short-circuited SrVO3(001)/wurtzite GaN(0001)/SrVO3(001) capacitor with VO2-terminated electrodes, 8 cation planes thick, cubic perovskite SrVO3 strained to fit the film, abrupt single-domain model, planes counted from the interface that the polarization points away from / r2SCAN+rVV10 (remark: not checked against measurements; an electrode reconstructed) / out-of-plane component of the cation–anion relative polar displacement for cation layer 1: 0.61 Å / out-of-plane component of the cation–anion relative polar displacement for cation layer 2: 0.61 Å / out-of-plane component of the cation–anion relative polar displacement for cation layer 3: 0.61 Å / out-of-plane component of the cation–anion relative polar displacement for cation layer 4: 0.61 Å / out-of-plane component of the cation–anion relative polar displacement for cation layer 5: 0.61 Å / out-of-plane component of the cation–anion relative polar displacement for cation layer 6: 0.61 Å
amorphous In2O3, In atom (bonded to 5 O; to 6 O without the defect; 2.25 Å from the defect) at an O vacancy (charge +2; the missing O was bonded to 3 In; nearest metals In at 2.3 Å, In at 2.3 Å, In at 2.6 Å, In at 3.0 Å and In at 3.5 Å) / r2SCAN (remark: such values missed their lab check, which had only other elements; a learned potential made the glass; includes a lasting rearrangement of the glass) / indium-115 quadrupolar coupling C_Q: 314 MHz / electric field gradient asymmetry parameter: 0.78
surface reaction HI(a) → H(a) + I(a) over Si-terminated TaSi2(10-12) precovered by Si at 7.9 per nm², 1.53 nm² cell / optB88-vdW//rev-vdW-DF2 (remark: not checked against measurements; the surface itself rearranges) / Δ_rE for separately adsorbed species: -1.09 eV
aqueous [Ti(C6H4O2)2(OH)2]²⁻ ion, distorted octahedral, singlet, ligand bound by 4 phenolic O; ligand, in any protonation state: catecholate / B3LYP-D4/C-PCM with no outer waters / shortest bond length from Ti to the ligand's phenolic O: 1.986 Å / longest bond length from Ti to the ligand's phenolic O: 2.029 Å / d_min(Ti–OH): 1.902 Å / greatest titanium–oxygen distance to coordinated OH⁻: 1.927 Å
SiH2Cl2 adsorbed on Si-terminated C54-TiSi2(111) precovered with 5.9 I per nm², 1.36 nm² cell / optB88-vdW//rev-vdW-DF2 (remark: the same calculation in rev-vdW-DF2 missed its lab check on clean surfaces; the surface itself rearranges; the layer rearranges into a lower form than its reference; an adsorbed state may be short-lived; it binds differently on the clean surface) / weakening of adsorption relative to the clean surface (positive if weaker): -0.10 eV
corundum (Al2O3), Li_Al, net spin 1 μB at charge +1 and 0 μB at charge 0 / DD-r2SCAN (remark: such barriers missed their lab check, and real ones can be far lower) / nonradiative hole capture barrier in the Marcus approximation, charge state 0 before capture: 0.01 eV
wurtzite AlN (P63mc), Tc on Al's site, charge -1, spin 5/2, about C3v symmetry, nucleus: N with 3 Al at 1.84 to 1.85 Å and 1 Tc at 2.14 Å, 2.14 Å from the atom with the most spin / HSE06 / ¹⁴N HFC principal value A_ii (lowest in magnitude): 1.29 MHz / principal component of A(¹⁴N) with the second-largest magnitude: 1.49 MHz / ¹⁴N hyperfine A-tensor eigenvalue with the largest absolute value: 1.49 MHz / core contribution to A_iso(¹⁴N): -0.98 MHz
a-TiO2, one triplet O2 molecule, at one cell's bottleneck, in a ring of 6 Ti and 6 O atoms, centred 1.53 Å from the nearest atom of the undisturbed glass, closest contact O to O 2.27 Å / r2SCAN+rVV10 (remark: not checked against measurements; a learned potential made the glass; bonds of the glass change; the search can miss sites where the gas takes an electron or reacts; a lower path may be missing) / activation energy of permeability (peak of the lowest-barrier path across the glass, gas-phase reference): 3.07 eV / percolation barrier for diffusion through the glass, measured from the deepest site: 2.31 eV / ZPE correction to the activation energy of permeation: 0.05 eV
Ge3N4 (#176), β-Si3N4-type structure, in tension along [2-1-10], other stresses relaxed / r2SCAN / lowest phonon frequency at 17.5% tensile strain (small-supercell wavevectors, translational modes excluded, negative if imaginary): 2.84 THz
a vacancy of O at the 180° domain wall on (010) in polar orthorhombic (Pca21) HfO2, with the tetragonal pattern reversed and the polar layers in register, which is locally Pbca, at +1% biaxial strain across the polar axis, charge +2, defect at (0.25, 0.75, 0.25) of the non-polar parent's cell, 3-fold O site, one defect per 53 Å² of wall, wall moving with oxygen crossing the cation plane / PBEsol on r2SCAN+rVV10 geometries (remark: not checked against measurements) / activation energy for motion of an equal area of pristine domain wall: 0.836 eV
the first transition state in the aqueous cleavage of the Ge-O bond of Ge(OGeH3)(OH)2-OGeH3 (a cluster model of GeO2) by HF with H3O⁺, 3 further explicit waters, etchant at 1 mol/L, its parts already together, associative path; at this point: Ge-F forms and H transfer / B3LYP-D4/C-PCM / Ge–O(leaving group) distance: 1.757 Å / absolute value of the imaginary frequency: 129 cm^-1 / internuclear distance of the nascent Ge–F bond: 2.428 Å / forming bond–leaving group bond angle: 83 degrees
Si(111):H with one H on every top-layer Si atom, plus 3.5 adsorbed H per nm², removal of one surface atom as SiH2(g), 1.15 nm² cell / HSE06//r2SCAN+rVV10 (remark: not checked against measurements; a rebuilt layer, which a real surface needn't reach; an upper bound) / ΔE_removal at the most favorable site found, with any ligands drawn from the surface: 2.74 eV
near-interface O interstitial at SiO2 on GaN(1-100), 0.5 Å into the amorphous SiO2 from interface 1, bonded to 2 Si at charge 0, bonded to 2 Si at charge -2 / r2SCAN (remark: one site in one model; a metastable level in HSE06; the defect moves or rebonds away from this site; not converged with the cell's size; the same calculation in HSE06 missed its lab check) / -1/-2 trap level above the GaN valence band edge: 1.96 eV
H-terminated Ge(110) (one H per surface Ge atom), etch step (*Ge)(*GeH)Ge(OH)2 + H2O(g) + NH3(g) → (*Ge)Ge(OH)3 + *GeH2 + NH3(g) (H2O breaking the Ge-Ge chain bond, with NH3 as the proton's relay; once the site has reacted with 1 H2O), 1.36 nm² cell / HSE06-D3(BJ)//r2SCAN+rVV10 with a ωB97M-V cluster correction (remark: r2SCAN+rVV10 missed its lab check on barriers) / E(TS) − E(adsorbed reactants): 1.84 eV / energy of the transition state with respect to the infinitely separated reactants: 0.93 eV / backward activation energy E_a,b (adsorbed products as reference): 0.73 eV
layered hexagonal (held flat) Al0.75Sc0.25N with Zn on 8.33% of the cation sites and Zr on 8.33% of the cation sites, stress-free, one quasi-random Al28Sc12Zr4Zn4N48 cell / r2SCAN+rVV10 / ECN(Zn): 4.5 / average bond distance of Zn to its bonded neighbors: 2.110 Å / ECN(N): 4.4 / average bond distance of N to its bonded neighbors: 2.020 Å
non-crystalline Si2N2O with functional groups at areal densities of 1.7 nm⁻² (NH2), 3.4 nm⁻² (OH) and 3.4 nm⁻² (NH), etch step (*NH)2(*O)Si(OH) + H2O(g) → (*NH)2Si(OH)2 + *OH (H2O breaking the Si-O back bond), at the Si that starts bonded to O at 1.62, O at 1.66, N at 1.70 and N at 1.73 Å, whose 1.66 Å bond breaks, 1.18 nm² cell / RPBE//r2SCAN+rVV10 (remark: r2SCAN+rVV10 missed its lab check on barriers; a lower path may exist; its edge-sharing tetrahedra may be unusually reactive; one patch of a glass that a learned potential made; one site of one small amorphous model; the surface is metastable, as it has a lower form) / E(TS) − E(adsorbed reactants): 2.21 eV / energy of the transition state with respect to the infinitely separated reactants: 1.94 eV / backward activation energy E_a,b: 2.09 eV
amorphous ternary oxide containing indium and zinc in a mole ratio of 1 to 2, O atom (bonded to 1 In and 3 Zn; 3.22 Å from the defect) at an O vacancy (charge +2; the missing O was bonded to 2 In and 2 Zn; nearest metals Zn at 1.7 Å, In at 2.2 Å, In at 2.3 Å, Zn at 2.9 Å and Zn at 3.2 Å) / r2SCAN (remark: such values missed their lab check; a learned potential made the glass) / ¹⁷O quadrupole coupling constant (C_Q): -2.33 MHz / electric field gradient asymmetry parameter: 0.45
4H-SiC(000-1) that is otherwise covered with H, reaction Al(CH3)3(g) → Al(CH3)2* + CH3* (dissociative adsorption) at two neighbouring top atoms (bare C and bare C), 0.98 nm² cell / r2SCAN+rVV10 (remark: not checked against measurements; its electronic state is in doubt) / pre-reaction adsorption energy, negative when bound: -0.97 eV
InGaZnO4 (#10), (W_In–Sn_Ga) defect complex, with its cations ordered, on the In site with 6 O neighbours at a mean 2.19 Å, net spin 1 μB at charge +3 and 2 μB at charge +2 / HISS (remark: the same atoms are lower as another defect; the pair isn't bound at some charges; such barriers missed their lab check, and real ones can be far lower) / Marcus-theory energy barrier to electron capture, initial charge +3: 0.01 eV / nonradiative hole capture barrier in the Marcus approximation, charge state +2 before capture: 0.63 eV
thermal ALD of NiAl on Al-terminated NiAl(100) from Ni(iPr-dad)2, then Al(CH3)2Cl, then H2, doses: 10 Pa for 2 s then 100 Pa for 10 s then 100 Pa for 10 s, with 5 s purges, iPr-dad: 1,4-diisopropyl-1,4-diazabutadiene / a mean-field microkinetic model on optB88-vdW//rev-vdW-DF2 (worse than guessing on published processes) (remark: this model missed its lab check; the model has no sink for the precursor's carbon, so any that stays limits growth; some by-products' volatility is assumed; saturation is unsure, as dense layers rebuild the surface; no growth of NiAl, with solid AlN favoured; that may be false, as this functional puts deposition too far uphill) / net Al growth per cycle at 100 °C: 0.00 atoms/nm² / net Ni growth per cycle at 100 °C: 0.00 atoms/nm²
amorphous mixed oxide of indium, gallium and zinc in the atomic proportions 2:1:3, Zn atom (bonded to 4 O; 3.13 Å from the defect) at an O vacancy (charge +2; the missing O was bonded to 2 In and 1 Zn; nearest metals Zn at 2.1 Å, In at 2.4 Å, In at 2.8 Å, Zn at 3.1 Å and Zn at 3.1 Å) / r2SCAN (remark: not checked against measurements; a learned potential made the glass; includes a lasting rearrangement of the glass; without the cell's charged background, about 0.2 eV higher per unit of positive charge; with the core hole its sign may differ) / Zn 1s binding energy shift in the initial-state approximation, relative to the Zn mean in the pristine film: 0.00 eV / initial-state zinc 1s core-electron binding energy minus that of the same atom without the defect: 0.17 eV
amorphous SiO2 with 4.1 OH per nm², reaction (O)2Si(OEt)2* + H2O → (O)2Si(OH)(OEt)* + EtOH (co-reactant's ligand exchange; following O-H* + Si(OEt)4 → O-Si(OEt)3* + EtOH and then O-H* + O-Si(OEt)3* → (O)2Si(OEt)2* + EtOH; the grafted Si is bonded to two O of the surface), 1.45 nm² cell / r2SCAN+rVV10 (remark: one patch of a glass that a learned potential made) / energy of the slab's highest occupied state with respect to vacuum prior to reaction: -7.51 eV / vacuum-referenced LUMO level of the slab prior to the reaction: -1.52 eV / highest occupied orbital energy E_HOMO of the reacted slab (vacuum level at zero, any gaseous product desorbed): -7.55 eV / position of the reacted slab's lowest empty electronic state relative to E_vac after release of any product gas: -1.98 eV
parallel-plate capacitor of wurtzite-type Ga0.67Sc0.33N(0001) with both Ir(111) plates grounded, 8 cation planes thick, ordered alloy with zigzag chains of the rarer cation, fcc Ir strained to fit the film, abrupt single-domain model, at the interface that the polarization points away from / r2SCAN+rVV10 (remark: not checked against measurements) / areal density of Sc(film)–Ir(electrode) contacts: 14.1 per nm² / smallest interatomic separation between film-side Sc and electrode-side Ir: 2.73 Å / mean interfacial bond length between film Sc and electrode Ir: 3.21 Å
Ta(110) (clean surface), Cl atom (bonded to 4 Ta of the surface) of reacted TaCl5 (split into Cl3Ta (on Ta) and 2 × Cl (on Ta)), coverage 0.81 per nm² / RPBE ΔSCF on r2SCAN+rVV10 geometries (remark: not checked against measurements; other products may be lower) / ΔE_B(Cl 2p3/2) + Φ(adsorbate-free surface), relative to the average over 5 Cl bonded to Ta in gaseous TaCl5: -1.32 eV